Calculated properties

When the surface reaction Rh(CH2CHCH2)(CO)2(ads) + O(ads) → Rh(CH2CHCH2)(CO)(ads) + CO2(ads) on Rh(100) is calculated with rev-vdW-DF2 (remark: this method missed its lab check; the saddle is only one stage's, and another may be higher; DFT didn't follow the whole path), the activation energy E_a (reference: reactants adsorbed separately) is 1.10 eV.